First-principles data

When a Ga atom (bonded to 4 O; 3.94 Å from the defect) at an O vacancy holding one H (charge +1; as H on metal; the missing O was bonded to 1 Ga and 2 Zn; nearest metals Ga at 1.8 Å, Zn at 2.1 Å, Zn at 2.8 Å, In at 3.1 Å and Ga at 3.7 Å) in amorphous InGaZnO4 of low density (4.75 g/cm³) is calculated with HSE06 on r²SCAN geometries (remark: such values missed their lab check; a learned potential made the glass; the sign means little, as η is near 1), the ⁷¹Ga quadrupole coupling constant (C_Q) is 11.2 MHz.